compound, symmetry, case, functional, remark, "solution energy (V-rich, Na from bulk Na) [eV]", "solution energy (N-rich, Na from bulk Na) [eV]"
VN, #187, "sodium on the vanadium site, rich limits set by the pure elements or spontaneous vacancies, ignoring other compounds", optB86b-vdW on r2SCAN geometries, not checked against measurements; a structure wasn't relaxed in its final electronic state, 5.38, 2.64